First-principles data

Calculations on orthorhombic LaZrC (Pmmn, orthorhombic) with PET-OMat-S (machine-learned potential) yield an average volume per atom of 22.7 A^3/atom.